DFT results

Crystal, System, Method, Remark, Result
CCHCCHCO_ads on iridium (111), -, r²SCAN+rVV10//rev-vdW-DF2, the same calculation in rev-vdW-DF2 missed its lab check, E_f [CH4(g)/H2O(g)/H2(g) reference] 6.03 eV
CHC on O-precovered Rh(111) (7.9 O/nm²), 1.01 nm² surface supercell, RPBE//rev-vdW-DF2, "the same calculation in rev-vdW-DF2 missed its lab check on clean surfaces; the layer rearranges into a higher form than its reference, and a lower one may exist; the search may have missed a lower arrangement of the layer", energy of formation from CH4(g) and H2(g) 4.63 eV; ΔΔE_ads vs. clean surface (positive = weaker binding) 1.42 eV
self-adatom on the (311) surface of face-centered cubic copper, "larger 165-site slab cell, bulk-terminated surface", DFT (r2SCAN), not checked against measurements, E_form vs. bulk 0.23 eV
Ru(cymene) adsorbed on Ru(10-15), cymene: p-cymene, r²SCAN+rVV10//rev-vdW-DF2, the same calculation in rev-vdW-DF2 missed its lab check, "ΔEf (vs. Ru(s), CH4(g), H2(g)) 6.62 eV"